According to optB88-vdW//r2SCAN+rVV10, the reaction Hf(MeCp)2Me2 → Hf(MeCp)2Me* + Me* (Hf(MeCp)2Me2 = dimethylbis(methylcyclopentadienyl)hafnium) at a full inhibitor layer of aniline (bound by aniline → C6H6N* + ½ H2; 5.4 per nm²) on bare Cu(111) (1.48 nm² cell) (remark: not checked against measurements; a surface atom is drawn up, over an unknown barrier) has an adsorbed-product state energy with respect to the isolated reactants of 1.49 eV.
According to HSE06-D3(BJ)//r2SCAN+rVV10, the reaction RuCpEt(CO)2 → Ru(C5H5)Et(CO)* + CO (RuCpEt(CO)2 = dicarbonyl(cyclopentadienyl)(ethyl)ruthenium) on wurtzite CoO(0001) with 5.7 bridging OH per nm² (a model of cobalt's native oxide) (1.40 nm² cell) (remark: not checked against measurements) has an adsorbed-product state energy with respect to the isolated reactants of 0.81 eV.
According to rev-vdW-DF2//r2SCAN+rVV10, the reaction O-H* + Ru(PhEt)(Et-chd) → O-Ru(Et-chd)(PhEt·H)* (Ru(PhEt)(Et-chd) = (1-ethyl-1,4-cyclohexadiene)(ethylbenzene)ruthenium) on OH-terminated 4H-SiC(0001) (one OH per surface Si atom) (slab cell with a surface area of 0.98 nm²) (remark: not checked against measurements; on the hexagonally stacked one of this polytype's two terraces) has an adsorbed-product state energy with respect to the isolated reactants of 0.91 eV.
According to r2SCAN+rVV10, the reaction O-H* + Hf(OtBu)4 → O-Hf(OtBu)3* + tBuOH (Hf(OtBu)4 = tetrakis(tert-butoxo)hafnium) on a-Si2N2O surface with 1.7 NH2 nm⁻², 3.4 OH nm⁻² and 3.4 NH nm⁻² (slab cell with a surface area of 1.18 nm²) (remark: not checked against measurements; its edge-sharing tetrahedra may be unusually reactive; one patch of a glass that a learned potential made; the slab has a lower form) has an adsorbed-product state energy with respect to the isolated reactants of -1.26 eV, a reaction energy from the separated reactants to the separated products of -0.97 eV, a ΔE_rxn (separated reactants → separated products, surface annealed) of -1.10 eV and a reaction energy for desorption of the gaseous product of 0.29 eV.
At the HSE06-D3(BJ)//r2SCAN+rVV10 level, the reaction MoCl5 → MoCl4* + Cl* at a full inhibitor layer of bis(dimethylamino)dimethylsilane (bound by SiMe2(NMe2)2 + H* → SiC4H12N* + C2H7N; 2.0 per nm²) on amorphous MoO3 with 4.1 OH per nm² (a model of molybdenum's native oxide) (1.46 nm² cell) (remark: not checked against measurements; a product has no bond to the surface, and might desorb; a surface atom is drawn up, over an unknown barrier; its electronic state is in doubt; one patch of a glass that a learned potential made) shows an adsorbed-product state energy with respect to the isolated reactants of -1.27 eV.
According to r2SCAN+rVV10, the reaction GaMe3 → C3H8Ga* + H* (by C-H scission, on the surface's metal atoms; GaMe3 = trimethylgallium) at a full inhibitor layer of aniline (bound by aniline → C6H6N* + ½ H2; 4.5 per nm²) on clean TiN(100) (slab cell with a surface area of 1.78 nm²) (remark: not checked against measurements; other bonds change too) has an adsorbed-product state energy with respect to the isolated reactants of 1.28 eV.
At the rev-vdW-DF2//r2SCAN+rVV10 level, the reaction SiH2(NEt2)2 → SiH(NEt2)2* + H* (SiH2(NEt2)2 = bis(diethylamino)silane) at a full inhibitor layer of aniline (bound by aniline → C6H6N* + ½ H2; 2.7 per nm²) on clean (110) facet of W (slab cell with a surface area of 1.48 nm²) (remark: not checked against measurements) shows an adsorbed-product state energy with respect to the isolated reactants of -0.47 eV.
At the HSE06-D3(BJ)//r2SCAN+rVV10 level, the reaction Ru(tmm)(CO)3 → Ru(tmm)(CO)2* + CO (Ru(tmm)(CO)3 = tricarbonyl(trimethylenemethane)ruthenium) at a full inhibitor layer of butylphosphonic acid (bound by BuPO3H2 + OH* → PC4H10O3* + H2O; 4.7 per nm²), less one molecule per cell, on amorphous Ta2O5 with 4.7×10¹⁴ OH/cm² (slab cell with a surface area of 1.27 nm²) (remark: not checked against measurements; a surface atom is drawn up, over an unknown barrier; one patch of a glass that a learned potential made; the reference layer relaxed to a lower form; the slab has a lower form) shows a reaction energy from the separated reactants to the separated products of 2.52 eV.
According to HSE06-D3(BJ)//r2SCAN+rVV10, the reaction [C7H17NO2Si]H* + Ru(EtCp)2 → [C7H17NO2Si]Ru(EtCp)* + EtCpH (Ru(EtCp)2 = bis(ethylcyclopentadienyl)ruthenium) at a full inhibitor layer of (3-aminopropyl)triethoxysilane (bound by APTES + H* → SiC7H18NO2* + C2H6O; 0.7 per nm²) on methylated amorphous SiO2 (a model of SiOCH), with 2.8 Si-CH3 and 1.4 OH per nm² (1.45 nm² cell) (remark: not checked against measurements; one patch of a glass that a learned potential made; the slab may have a lower form) has an adsorbed-product state energy with respect to the isolated reactants of 1.44 eV.
At the optB88-vdW//r2SCAN+rVV10 level, the reaction [C3H5O]* + HfCl4 → Cl* + [C3H5O]HfCl3* at a full inhibitor layer of acetone (bound by acetone → C3H5O* + ½ H2; 4.4 per nm²) on bare Ru(0001) (1.57 nm² cell) (remark: not checked against measurements) shows an adsorbed-product state energy with respect to the isolated reactants of -1.10 eV.
At the r2SCAN+rVV10 level, the reaction Ge-H* + MoO2Cl2 → Ge-MoO2Cl* + HCl on Si0.5Ge0.5(100), with OH on each dimer's Si and H on its Ge, on alternate sides of the row (1.22 nm² cell) (remark: not checked against measurements; one random arrangement of the alloy; other bonds change too) shows an adsorbed-product state energy with respect to the isolated reactants of -0.27 eV, a reaction energy from the separated reactants to the separated products of 0.30 eV and a reaction energy for desorption of the gaseous product of 0.57 eV.
According to rev-vdW-DF2//r2SCAN+rVV10, the reaction Ru(acac)2(CO)2 → Ru(acac)2(CO)* + CO (Ru(acac)2(CO)2 = bis(acetylacetonato)dicarbonylruthenium) on hydroxylated m-ZrO2(-111) slab carrying 4.5 bridging OH per nm² (slab cell with a surface area of 1.33 nm²) (remark: not checked against measurements) has an adsorbed-product state energy with respect to the isolated reactants of -0.33 eV, a reaction energy from the separated reactants to the separated products of 0.19 eV, a ΔE_rxn (separated reactants → separated products, surface annealed) of -0.04 eV and a reaction energy for desorption of the gaseous product of 0.52 eV.
At the ωB97M-V//r2SCAN+rVV10 level, the reaction O-H* + SiMe2(NMe2)2 → O-SiMe2(NMe2)* + HNMe2 (SiMe2(NMe2)2 = bis(dimethylamino)dimethylsilane) on amorphous Al2O3 with 7.2×10¹⁴ OH/cm² (slab cell with a surface area of 1.11 nm²) (remark: not checked against measurements; one patch of a glass that a learned potential made; the slab has a lower form) shows an adsorbed-product state energy with respect to the isolated reactants of -1.68 eV and a reaction energy for desorption of the gaseous product of 0.49 eV.
According to optB88-vdW//r2SCAN+rVV10, the reaction C8H20NSi* → CH2* + C7H18NSi* at a full inhibitor layer of butyl(dimethylamino)dimethylsilane (bound by SiMe2(nBu)(NMe2) → SiC8H20N* + ½ H2; 2.0 per nm²) on clean (110) facet of Mo (slab cell with a surface area of 1.54 nm²) (remark: r2SCAN+rVV10 missed its lab check on layers' densities and losses; the products may lie far above their lowest places) has a reaction energy with products adsorbed of -0.12 eV.
At the HSE06-D3(BJ)//r2SCAN+rVV10 level, the reaction Si-H* + Hf(MeCp)2Me(OMe) → Si-Hf(MeCp)2(OMe)* + CH4 (Hf(MeCp)2Me(OMe) = methoxo(methyl)bis(methylcyclopentadienyl)hafnium) on Si(110), with one H on each top Si atom (1.25 nm² cell) (remark: not checked against measurements) shows an adsorbed-product state energy with respect to the isolated reactants of -0.90 eV, a reaction energy from the separated reactants to the separated products of -0.71 eV, a ΔE_rxn (separated reactants → separated products, surface annealed) of -0.93 eV and a reaction energy for desorption of the gaseous product of 0.19 eV.
At the r2SCAN+rVV10 level, the reaction Hf(NEtMe)4 → Hf(NEtMe)3* + NEtMe* (Hf(NEtMe)4 = tetrakis(ethylmethylamido)hafnium) on clean (0001) facet of Co (slab cell with a surface area of 1.47 nm²) (remark: not checked against measurements) shows an annealed-surface reaction energy, separated reactants to adsorbed products of -3.05 eV.